{"compound": "H-covered Si0.5Ge0.5(100) surface (2×1, 1 H on each dimer atom)", "system": "etch step (*Si)Ge(OH)3 + H2O(g) + H2O(g) → *SiH + Ge(OH)4(g) + H2O(g) (H2O breaking the last Ge-Si back bond, with a second H2O as the proton's relay; once the site has reacted with 2 H2O), Ge center with bond distances of 1.78, 1.79 and 1.80 Å to O and 2.39 Å to Si before reaction, 2.39 Å bond cleaved, 1.22 nm² simulation cell", "method": "rev-vdW-DF2//r2SCAN+rVV10", "remark": "r2SCAN+rVV10 missed its lab check on barriers; a lower path may exist; one random arrangement of the alloy", "intrinsic activation barrier (referenced to the adsorbed reactants) [eV]": 1.94, "E(TS) − E(separated reactants) [eV]": 0.88, "overall activation energy (maximum energy rise from any state to any later state, desorption included) [eV]": 1.94}
{"compound": "SiO2(101) (α-cristobalite, 4.9 single silanols/nm²)", "system": "reaction O-H* + Ti(OtBu)4 → O-Ti(OtBu)3* + tBuOH (first ligand exchange), calculated in a cell of 1.63 square nanometers", "method": "HSE06-D3(BJ)//r2SCAN+rVV10 with a ωB97M-V cluster correction", "remark": "r2SCAN+rVV10 missed its lab check on barriers", "transition-state energy above the adsorbed reactants [eV]": 0.55, "ΔE‡ relative to separated reactants [eV]": -0.79, "reverse barrier from the adsorbed products [eV]": 0.27, "overall activation energy (maximum energy increase from any state to any later state, including desorption) [eV]": 0.55}